Crystal, Case, Theory, Remark, Quadrupole interaction constant C_Q of the ⁷¹Ga nucleus [MHz]
amorphous InGaZnO4 of low density (5.24 g/cm³), "Ga atom (bonded to 4 O; 3.94 Å from the defect) at interstitial H (charge -1; as H on metal; nearest metals In at 1.8 Å, In at 2.9 Å, Zn at 3.3 Å, In at 3.4 Å and Zn at 3.5 Å)", HSE06 on r2SCAN geometries, such values missed their lab check; a learned potential made the glass; usually not the lowest form at this charge, 15.0